| Formula | System | Functional | Result |
|---|---|---|---|
| cubic (zinc blende) ZnO with 4.17 cation% substitutional Na and compensating O vacancies (2.08% of O sites) | stress-free, one quasi-random Zn46Na2O47 cell | r2SCAN+rVV10 | mean Bader charge of Zn 1.27 e; mean Bader charge of Na 0.86 e; mean Bader charge of O -1.28 e |
| cubic zinc-blende ZnS with 16.7% of the cations substituted by Ca | stress-free, one quasi-random Zn40Ca8S48 cell | r2SCAN+rVV10 | mean Bader charge of Zn 0.96 e; mean Bader charge of Ca 1.51 e; mean Bader charge of S -1.05 e |
| cubic zinc-blende Zn0.67Mg0.33O with 4.17% of the cations substituted by Be | stress-free, one quasi-random Zn30Mg16Be2O48 cell | r2SCAN+rVV10 | mean Bader charge of Zn 1.26 e; mean Bader charge of Mg 1.73 e; mean Bader charge of Be 1.76 e; mean Bader charge of O -1.44 e |
| wurtzite-type Al0.67Sc0.33N with zinc substituted on 2.08% and silicon on 2.08% of the cation sites | stress-free, one quasi-random Al30Sc16SiZnN48 cell | r2SCAN+rVV10 | mean Bader charge of Zn 1.06 e |